Calculated properties

formula  system  method  remark  vapour-phase mole fraction at the temperature where the vapour pressure reaches 1 Torr
gaseous Nb2Cl10 in the saturated vapor over solid Nb2Cl10  molecular crystal, space group C2/m, 3 formula units per primitive cell  r2SCAN-D4//rev-vdW-DF2  the same calculation in rev-vdW-DF2 missed its lab check on differences between like compounds; melting and decomposition are ignored  0.00016
gaseous V2F6O2 in the saturated vapor over solid VOF3  layered structure, space group P21/c, 4 formula units per primitive cell  PBE0-D4//rev-vdW-DF2  the same calculation in rev-vdW-DF2 missed its lab check on differences between like compounds; melting and decomposition are ignored; the volume may be wrong, to judge by measurements  1.9e-10
gaseous CuC10H19N2 in the saturated vapor over solid Cu2(C10H19N2)2 (C10H19N2 has SMILES CC(C)(C)N=C1CCC(C)(C)[N-]1)  molecular crystal, space group P21/c, 2 formula units per primitive cell  rev-vdW-DF2  this method missed its lab check on differences between like compounds; melting and decomposition are ignored; this method overstates metal-organics' vapor pressures, on average over tenfold; a very soft mode may overstate the entropy and pressure; this functional's sublimation energies depend on the pseudopotentials  3.9e-16
gaseous Ga2(C8H18As)2(Et)4 in the saturated vapor over solid Ga2(C8H18As)2(Et)4 (C8H18As has SMILES CC(C)(C)[As-]C(C)(C)C)  molecular crystal, space group P2/c, 2 formula units per primitive cell, hypothetical packing copied from the In analogue  r2SCAN+rVV10//rev-vdW-DF2  the same calculation in rev-vdW-DF2 missed its lab check on differences between like compounds; melting and decomposition are ignored  0.78
gaseous AlC9F6H16NO2 in the saturated vapor over solid Al2(C7H10F6NO2)2(Me)4 (C7H10F6NO2 has SMILES COCCNCC([O-])(C(F)(F)F)C(F)(F)F)  molecular crystal, space group P21/c, 2 formula units per primitive cell, hypothetical packing copied from the In analogue  rev-vdW-DF2  this method missed its lab check on differences between like compounds; melting and decomposition are ignored; this method overstates metal-organics' vapor pressures, on average over tenfold; this functional's sublimation energies depend on the pseudopotentials  1
gaseous Al2(C6H11O)2Cl4 in the saturated vapor over solid Al2(C6H11O)2Cl4 (C6H11O has SMILES [O-]C1CCCCC1)  molecular crystal, space group P-1, 1 formula unit per primitive cell  r2SCAN-D4//rev-vdW-DF2  the same calculation in rev-vdW-DF2 missed its lab check on differences between like compounds; melting and decomposition are ignored; this method overstates metal-organics' vapor pressures, on average over tenfold  1
gaseous Sn(Me)3(OH) in the saturated vapor over solid Sn(Me)3(OH)  chain structure, space group P21, an ordered model of a disordered crystal  r2SCAN+rVV10//rev-vdW-DF2  the same calculation in rev-vdW-DF2 missed its lab check on differences between like compounds; melting and decomposition are ignored  1
gaseous BiI3 in the saturated vapor over solid BiI3  layered structure, space group R-3, 2 formula units per primitive cell  rev-vdW-DF2  this method missed its lab check on differences between like compounds; melting and decomposition are ignored; this functional's sublimation energies depend on the pseudopotentials  1
gaseous Al2(C5H10N)2H4 in the saturated vapor over solid Al2(C5H10N)2H4 (C5H10N has SMILES C1CC[N-]CC1)  molecular crystal, space group P21/c, 2 formula units per primitive cell  r2SCAN-D4//rev-vdW-DF2  the same calculation in rev-vdW-DF2 missed its lab check on differences between like compounds; melting and decomposition are ignored; this method overstates metal-organics' vapor pressures, on average over tenfold; a very soft mode may overstate the entropy and pressure  1
gaseous AlI3 in the saturated vapor over solid Al2I6  molecular crystal, space group P21/c, 2 formula units per primitive cell  rev-vdW-DF2  this method missed its lab check on differences between like compounds; melting and decomposition are ignored; a very soft mode may overstate the entropy and pressure; this functional's sublimation energies depend on the pseudopotentials  0.20
gaseous SnCl2 in the saturated vapor over solid SnCl2  chain structure, space group Pnma, 4 formula units per primitive cell  r2SCAN-D4//rev-vdW-DF2  the same calculation in rev-vdW-DF2 missed its lab check on differences between like compounds; melting and decomposition are ignored; the crystal's vibrations may need more k-points  0.46
gaseous In2(C6H12NO)2(Me)4 in the saturated vapor over solid In2(C6H12NO)2(Me)4 (C6H12NO has SMILES CC([O-])=NC(C)(C)C)  molecular crystal, space group P-1, hypothetical packing copied from the Al analogue  PBE0-D4//rev-vdW-DF2  the same calculation in rev-vdW-DF2 missed its lab check on differences between like compounds; melting and decomposition are ignored; this method overstates metal-organics' vapor pressures, on average over tenfold  0.71
gaseous Zn2(C8H18NO)2(Et)2 in the saturated vapor over solid Zn2(C8H18NO)2(Et)2 (C8H18NO has SMILES CC(CC(C)(C)[O-])N(C)C)  molecular crystal, space group P-1, 1 formula unit per primitive cell  rev-vdW-DF2  this method missed its lab check on differences between like compounds; melting and decomposition are ignored; this method overstates metal-organics' vapor pressures, on average over tenfold; this functional's sublimation energies depend on the pseudopotentials  0.95
gaseous TiC10H27N3Si in the saturated vapor over solid Ti2(C6H15NSi)2(NMe2)4 (C6H15NSi has SMILES CC[Si]([N-2])(CC)CC)  molecular crystal, space group P21/c, 2 formula units per primitive cell  PBE0-D4//rev-vdW-DF2  the same calculation in rev-vdW-DF2 missed its lab check on differences between like compounds; melting and decomposition are ignored; this method overstates metal-organics' vapor pressures, on average over tenfold  4.4e-19
gaseous W4Cl16S4 in the saturated vapor over solid W4Cl16S4  molecular crystal, space group P21/c, 2 formula units per primitive cell  r2SCAN+rVV10//rev-vdW-DF2  the same calculation in rev-vdW-DF2 missed its lab check on differences between like compounds; melting and decomposition are ignored  3.3e-19
gaseous GaC4Cl2H10NO in the saturated vapor over solid Ga2(dmae)2Cl4  molecular crystal, space group P21/c, 2 formula units per primitive cell  r2SCAN-D4//rev-vdW-DF2  the same calculation in rev-vdW-DF2 missed its lab check on differences between like compounds; melting and decomposition are ignored; this method overstates metal-organics' vapor pressures, on average over tenfold  0.15
gaseous W2F8S2 in the saturated vapor over solid WSF4  chain structure, space group Pca21, 8 formula units per primitive cell  r2SCAN+rVV10//rev-vdW-DF2  the same calculation in rev-vdW-DF2 missed its lab check on differences between like compounds; melting and decomposition are ignored  0.0026
gaseous GaC12H25N2 in the saturated vapor over solid Ga2(C8H15N2)2(Et)4 (C8H15N2 has SMILES CCC(C)N=C1CCC[N-]1)  molecular crystal, space group P21/c, 2 formula units per primitive cell, hypothetical packing copied from the Al analogue  PBE0-D4//rev-vdW-DF2  the same calculation in rev-vdW-DF2 missed its lab check on differences between like compounds; melting and decomposition are ignored; this method overstates metal-organics' vapor pressures, on average over tenfold  1
gaseous PbBr2 in the saturated vapor over solid PbBr2  chain structure, space group Pnma, 4 formula units per primitive cell  PBE0-D4//rev-vdW-DF2  the same calculation in rev-vdW-DF2 missed its lab check on differences between like compounds; melting and decomposition are ignored; the crystal's vibrations may need more k-points  0.99
gaseous Ta2Br10 in the saturated vapor over solid Ta2Br10  molecular crystal, space group C2/m, 3 formula units per primitive cell  r2SCAN-D4//rev-vdW-DF2  the same calculation in rev-vdW-DF2 missed its lab check on differences between like compounds; melting and decomposition are ignored  2.9e-05
gaseous NbBr5 in the saturated vapor over solid Nb2Br10  molecular crystal, space group P-1, 1 formula unit per primitive cell  r2SCAN-D4//rev-vdW-DF2  the same calculation in rev-vdW-DF2 missed its lab check on differences between like compounds; melting and decomposition are ignored  1
gaseous OsC4O4 in the saturated vapor over solid Os3(CO)12  molecular crystal, space group P21/c, 4 formula units per primitive cell  r2SCAN-D4//rev-vdW-DF2  the same calculation in rev-vdW-DF2 missed its lab check on differences between like compounds; melting and decomposition are ignored; this method overstates metal-organics' vapor pressures, on average over tenfold  3.8e-13
gaseous ZnCl2 in the saturated vapor over solid ZnCl2  framework structure, space group P21/c, 12 formula units per primitive cell  r2SCAN-D4//rev-vdW-DF2  the same calculation in rev-vdW-DF2 missed its lab check on differences between like compounds; melting and decomposition are ignored  0.98
gaseous Al2(C7H13N2)2(Me)4 in the saturated vapor over solid Al2(C7H13N2)2(Me)4 (C7H13N2 has SMILES CC(C)[N-]C1=NCCC1)  molecular crystal, space group P21/c, 2 formula units per primitive cell  r2SCAN-D4//rev-vdW-DF2  the same calculation in rev-vdW-DF2 missed its lab check on differences between like compounds; melting and decomposition are ignored; this method overstates metal-organics' vapor pressures, on average over tenfold  0.0067
gaseous W2Cl8O2 in the saturated vapor over solid WOCl4  chain structure, space group I4, 1 formula unit per primitive cell  r2SCAN-D4//rev-vdW-DF2  the same calculation in rev-vdW-DF2 missed its lab check on differences between like compounds; melting and decomposition are ignored  1.9e-05
gaseous MoC4F6O4 in the saturated vapor over solid Mo2(O2CCF3)4  molecular crystal, space group P-1, 1 formula unit per primitive cell  r2SCAN+rVV10//rev-vdW-DF2  the same calculation in rev-vdW-DF2 missed its lab check on differences between like compounds; melting and decomposition are ignored; a very soft mode may overstate the entropy and pressure  1.2e-21
gaseous GaC4Cl2H10N in the saturated vapor over solid Ga2(NHtBu)2Cl4  molecular crystal, space group P21/c, 2 formula units per primitive cell  r2SCAN-D4//rev-vdW-DF2  the same calculation in rev-vdW-DF2 missed its lab check on differences between like compounds; melting and decomposition are ignored; this method overstates metal-organics' vapor pressures, on average over tenfold; a very soft mode may overstate the entropy and pressure  1.2e-09
gaseous Ru3(CO)12 in the saturated vapor over solid Ru3(CO)12  molecular crystal, space group P21/c, 4 formula units per primitive cell  r2SCAN+rVV10//rev-vdW-DF2  the same calculation in rev-vdW-DF2 missed its lab check on differences between like compounds; melting and decomposition are ignored  1
gaseous ZrC20H40O5 in the saturated vapor over solid Zr2(thd)2(OiPr)6  molecular crystal, space group P-1, 1 formula unit per primitive cell, an ordered model of a disordered crystal  rev-vdW-DF2  this method missed its lab check on differences between like compounds; melting and decomposition are ignored; this method overstates metal-organics' vapor pressures, on average over tenfold; a very soft mode may overstate the entropy and pressure; this functional's sublimation energies depend on the pseudopotentials  0.91
gaseous Be2Cl4 in the saturated vapor over solid BeCl2  chain structure, space group Ibam, 2 formula units per primitive cell  rev-vdW-DF2  this method missed its lab check on differences between like compounds; melting and decomposition are ignored; this functional's sublimation energies depend on the pseudopotentials  0.15
gaseous LiC4H9O in the saturated vapor over solid Li8(OtBu)8  molecular crystal, space group I-4, 1 formula unit per primitive cell  r2SCAN+rVV10//rev-vdW-DF2  the same calculation in rev-vdW-DF2 missed its lab check on differences between like compounds; melting and decomposition are ignored; the crystal's structure is less sure, from a coarse mesh  2.4e-09
gaseous In2(C2H6NO)2(Me)4 in the saturated vapor over solid In2(C2H6NO)2(Me)4 (C2H6NO has SMILES CN(C)[O-])  molecular crystal, space group P21/c, 2 formula units per primitive cell, hypothetical packing copied from the Ga analogue  r2SCAN+rVV10//rev-vdW-DF2  the same calculation in rev-vdW-DF2 missed its lab check on differences between like compounds; melting and decomposition are ignored; the real compound may be bridged, and far less volatile  1